HSE06 hybrid DFT predicts that the N-B pair (Nᵢ–B_Al) in wurtzite AlN [P6₃mc, hexagonal] (charge +2, spin 1/2, about Cs symmetry, nucleus: Al with 4 N at 1.85 to 1.94 Å, 2.74 Å from the atom with the most spin, mean of 2 alike) (remark: the isotropic part lacks core polarization) has an isotropic ²⁷Al hyperfine coupling a of 40.2 MHz and an axial ²⁷Al hyperfine coupling b (A∥ = a + 2b) of 4.04 MHz.